Mn3CoSi (space group P2_13) by HSE06 → calculated band gap 0.0 eV
Ta5NbC3 (space group P3m1) by HISS → density of states within about 0.4 eV of the Fermi level 0.198 states/eV per atom
C40 TaSi2 (space group P6422), Re substituting for Ta, 1 in 18 by LDA → density of states within about 0.4 eV of the Fermi level 0.293 states/eV per atom
UOS (space group P4/nmm), substitutional Br on the S site, on 1 of 8 sublattice sites by SCAN+rVV10 → net spin moment of the cell 16.95 μB, largest spin moment on one atom 2.175 μB